Calculated properties

MgHgTe2 in Amm2 was studied in r2SCAN, where its volume equals 34.6 Å³/atom.
Zr2FeRh in Fm-3m was studied in MACE-MPA-0 (machine-learned potential), where its lowest optical phonon at the zone centre (negative if imaginary) equals 114.4 cm⁻¹.